First-principles data

| Compound | Symmetry | Theory | Result |
|---|---|---|---|
| Hf$_2$ZrNiPd$_3$As$_4$ | Pm, no. 6 | r2SCAN | average QTAIM atomic volume of Hf 13.8 Å3; average QTAIM atomic volume of Zr 13.9 Å3; average QTAIM atomic volume of Ni 13.5 Å3; average QTAIM atomic volume of Pd 17.9 Å3; average QTAIM atomic volume of As 20.9 Å3 |
| lithium promethium erbium selenide Li$_2$PmErSe$_4$ | P2/m, no. 10 | r2SCAN | average QTAIM atomic volume of Li 4.1 Å3; average QTAIM atomic volume of Pm 18.7 Å3; average QTAIM atomic volume of Er 15.6 Å3; average QTAIM atomic volume of Se 36.6 Å3 |
| Ag3UI2Br6 | C2/m | r2SCAN+U | average QTAIM atomic volume of Ag 22.6 Å3; average QTAIM atomic volume of U 18.9 Å3; average QTAIM atomic volume of I 44.6 Å3; average QTAIM atomic volume of Br 36.6 Å3 |
| rubidium platinum oxide Rb$_3$PtO$_2$ | Pnnm, no. 58 | r2SCAN+rVV10 | average QTAIM atomic volume of Rb 26.5 Å3; average QTAIM atomic volume of Pt 33.8 Å3; average QTAIM atomic volume of O 16.6 Å3 |
| 1T-VSeS | P3m1 | r2SCAN+rVV10 | average QTAIM atomic volume of V 9.2 Å3; average QTAIM atomic volume of Se 25.1 Å3; average QTAIM atomic volume of S 23.0 Å3 |
| lead gadolinium iodide PbGd$_2$I$_2$ | P$\bar{3}$m1, no. 164 | r2SCAN+rVV10 | average QTAIM atomic volume of Pb 42.8 Å3; average QTAIM atomic volume of Gd 19.8 Å3; average QTAIM atomic volume of I 49.2 Å3 |
| zirconium titanium antimonide ZrTi$_2$Sb | Cmcm, no. 63 | r2SCAN | average QTAIM atomic volume of Zr 17.6 Å3; average QTAIM atomic volume of Ti 15.7 Å3; average QTAIM atomic volume of Sb 30.9 Å3 |
| LaPt$_2$SbAs | P4/nmm, no. 129 | r2SCAN | average QTAIM atomic volume of La 22.1 Å3; average QTAIM atomic volume of Pt 22.8 Å3; average QTAIM atomic volume of Sb 21.2 Å3; average QTAIM atomic volume of As 18.1 Å3 |